## ordered Ba$_{0.5}$Ca$_{0.5}$S [#194], (11$\bar{2}$0) facet, 8.3-Å-thick slab
HSE06 hybrid DFT results
valence band maximum below the vacuum level: 4.6 eV

## CoNiCu$_2$ [#10]
HSE06 hybrid DFT results
remark: doubtful: it includes the strain energy of another functional's geometry
enthalpy of formation: 0.0 eV/atom